{"formula": "MgNb6In", "sg": "Pm-3", "xc": "r²SCAN", "volume [Å³ per atom]": 18.5}
{"formula": "yttrium disilicate", "sg": "No. 227", "case": "(100) surface plane", "xc": "r²SCAN", "surface energy [J/m²]": 1.26}
{"formula": "sphene (calcium titanium silicate)", "sg": "No. 15", "xc": "r2SCAN+rVV10", "formation energy [eV per atom]": -3.38, "measured": "CaTiSiO5 (sphene): formation enthalpy = -2596.6 kJ/mol (298.15 K)"}
{"formula": "BaHgGeTe4", "sg": "No. 40", "case": "temperature: 300", "xc": "r²SCAN", "lattice thermal conductivity in its best direction at 300 K by the Boltzmann equation in r2SCAN [W/(m K)]": 0.51, "mean lattice thermal conductivity with one isotope of each element at 300 K by the Boltzmann equation in r2SCAN [W/(m K)]": 0.47, "share of the heat-carrying phonons' scattering that is by four-phonon collisions at 300 K by the Boltzmann equation in r2SCAN [%]": 16.6, "free path beyond which half of the heat is carried at 300 K by the Boltzmann equation in r2SCAN [nm]": 27.6, "lattice thermal conductivity along a at 300 K by the Boltzmann equation in r2SCAN [W/(m K)]": 0.38, "lattice thermal conductivity along b at 300 K by the Boltzmann equation in r2SCAN [W/(m K)]": 0.50}
{"formula": "Ru4Te7Se", "sg": "R3", "case": "(3-1-21) surface", "xc": "r²SCAN", "surface energy [J/m²]": 1.15}
{"formula": "ordered Sc3Os3Ge1.5Si0.5B", "sg": "No. 174", "case": "(10-12) surface plane", "xc": "r²SCAN", "surface energy [J/m²]": 2.21}
{"formula": "Na3MgHgSbO6", "sg": "C2", "xc": "r²SCAN", "bulk modulus [GPa]": 96}
{"formula": "ordered HgAs0.75P1.25", "sg": "No. 1", "xc": "Boltzmann equation in r2SCAN+rVV10", "share of the lattice thermal conductivity that is tunnelling between modes at 300 K by the Boltzmann equation in r2SCAN [%]": 3.13, "ratio of the best direction's lattice thermal conductivity to the worst's at 300 K by the Boltzmann equation in r2SCAN": 1.46, "lattice thermal conductivity in its worst direction at 300 K by the Boltzmann equation in r2SCAN [W/(m K)]": 1.39, "mean width of the phonons, as a share of their frequency, at 300 K by the Boltzmann equation in r2SCAN [%]": 1.25, "mean lattice thermal conductivity at 300 K by the Boltzmann equation in r2SCAN [W/(m K)]": 1.62}
{"formula": "PdGe2", "sg": "Fm-3m", "xc": "r²SCAN", "root-mean-square Fermi velocity [10⁵ m/s]": 9.92, "plasma frequency along a [eV]": 6.90, "plasma frequency along b [eV]": 6.90, "plasma frequency along c [eV]": 6.90}
{"formula": "Sc2SbTe", "sg": "No. 166", "xc": "r2SCAN+rVV10", "shear modulus [GPa]": 42, "Young's modulus [GPa]": 104}
{"formula": "rubidium disilicate", "sg": "No. 15", "case": "temperature: 300", "xc": "Boltzmann equation in PET-MAD, on a structure that the potential relaxed and DFT didn't", "share of the lattice thermal conductivity that is tunnelling between modes at 300 K by the Boltzmann equation in a learned potential [%]": 35.85, "share of the heat-carrying phonons' scattering that is by four-phonon collisions at 300 K by the Boltzmann equation in a learned potential [%]": 10.7, "free path beyond which half of the heat is carried at 300 K by the Boltzmann equation in a learned potential [nm]": 4.1, "lattice thermal conductivity along a at 300 K by the Boltzmann equation in a learned potential [W/(m K)]": 0.74, "lattice thermal conductivity along b at 300 K by the Boltzmann equation in a learned potential [W/(m K)]": 0.64, "lattice thermal conductivity along c at 300 K by the Boltzmann equation in a learned potential [W/(m K)]": 0.66}
{"formula": "MnSi3P5", "sg": "No. 1", "xc": "r²SCAN", "remark": "without LO-TO splitting", "highest zone-center phonon frequency [cm⁻¹]": 498}
{"formula": "Ga2BiSb", "sg": "No. 122", "xc": "r2SCAN+rVV10", "width of the hyperbolic range of photon energy [eV]": 0.00, "chroma C*": 5, "lightness L*": 70, "redness a*": 5, "yellowness b*": 1, "share of sunlight that a flat surface absorbs [%]": 55}
{"formula": "Li2NiSi", "sg": "No. 131", "case": "(100) surface plane, non-spin-polarized", "xc": "r²SCAN", "surface energy [J/m²]": 0.84}
{"formula": "Ba3Bi2O", "sg": "Cmcm", "case": "(150) surface", "xc": "r2SCAN+rVV10", "work function [eV]": 2.98}
{"formula": "LiHoMgWN4", "sg": "No. 14", "xc": "r²SCAN", "electronic permittivity": 5.17, "lowest optical vibration at Γ [cm⁻¹]": 42, "highest vibration at Γ, with the longitudinal shift [cm⁻¹]": 902, "mean frequency of the polar vibrations [cm⁻¹]": 229}
{"formula": "CsAgCuTaTe4", "sg": "No. 40", "xc": "r²SCAN", "volume [Å³ per atom]": 35.3}
{"formula": "BeZnAl2As2Te2", "sg": "R3m", "case": "temperature: 300", "xc": "Boltzmann equation in PET-MAD, on a structure that the potential relaxed and DFT didn't", "mean lattice thermal conductivity at 300 K by the Boltzmann equation in a learned potential [W/(m K)]": 25.37, "lattice thermal conductivity in its best direction at 300 K by the Boltzmann equation in a learned potential [W/(m K)]": 31.00, "lattice thermal conductivity in its worst direction at 300 K by the Boltzmann equation in a learned potential [W/(m K)]": 14.11, "ratio of the best direction's lattice thermal conductivity to the worst's at 300 K by the Boltzmann equation in a learned potential": 2.20, "mean lattice thermal conductivity with one isotope of each element at 300 K by the Boltzmann equation in a learned potential [W/(m K)]": 27.12, "mean width of the phonons, as a share of their frequency, at 300 K by the Boltzmann equation in a learned potential [%]": 0.53}
{"formula": "LiNbGa2", "sg": "No. 123", "xc": "r²SCAN", "shear modulus [GPa]": 78, "Young's modulus [GPa]": 190}
{"formula": "vanadium disilicide", "sg": "No. 22", "xc": "r²SCAN", "density [g/cm³]": 4.74, "energy above competing phases [meV/atom]": 29, "cohesive energy [eV/atom]": 5.10, "states at Fermi level [per eV per atom]": 0.48, "measured": "VSi2 (CrSi2 type, P6222): density = 4.71 g/cm³ (X-ray density)"}
{"formula": "GaTaMoO6", "sg": "No. 102", "xc": "HSE", "calculated band gap [eV]": 1.55}
{"formula": "SrCaVMoO6", "sg": "No. 4", "xc": "r²SCAN", "bulk modulus [GPa]": 174}
{"formula": "LiNbTcBi", "sg": "No. 216", "case": "carriers: holes", "xc": "a model fitted to full electron-phonon transport (PBEsol, on bands fitted to HSE06's, with spin-orbit coupling)", "best power factor with holes, as a mean over directions, by a model fitted to full matrix elements [μW/(cm K²)]": 46}
{"formula": "TiNbVO6", "sg": "No. 12", "xc": "derived from displacements and Berry phases for the dielectric response (r2SCAN)", "mean frequency of the polar vibrations [cm⁻¹]": 280}
{"formula": "K7Ba5Cu7O12", "sg": "No. 2", "xc": "r2SCAN+U", "formation energy [eV per atom]": -1.69}
{"formula": "TeSeO4", "sg": "Pmc21", "xc": "r²SCAN", "electronic permittivity by r2SCAN": 4.49}
{"formula": "LuVRh2SbAs", "sg": "P-4m2", "xc": "r²SCAN", "net magnetic moment [μB per atom]": 0.00}
{"formula": "Co3BeSi4", "sg": "No. 123", "xc": "GGA-PBEsol", "density [g/cm³]": 5.48, "energy above competing phases [meV/atom]": 89, "states at Fermi level [per eV per atom]": 0.54}
{"formula": "tin diselenide", "sg": "No. 166", "xc": "G0W0@r2SCAN (with r2SCAN's spin-orbit coupling added)", "calculated least direct gap by G0W0 with spin-orbit coupling [eV]": 1.64, "calculated excess of the least direct gap over the band gap by G0W0 with spin-orbit coupling [eV]": 0.37}
{"formula": "MoRe2B6", "sg": "Cmcm", "case": "(310) surface", "xc": "r²SCAN", "surface energy [J/m²]": 3.26}
{"formula": "NiGeS", "sg": "No. 61", "xc": "r2SCAN+rVV10", "shear modulus [GPa]": 82, "Young's modulus [GPa]": 202}
{"formula": "AgO2", "sg": "No. 164", "xc": "r2SCAN+rVV10", "calculated band gap [eV]": 0.00}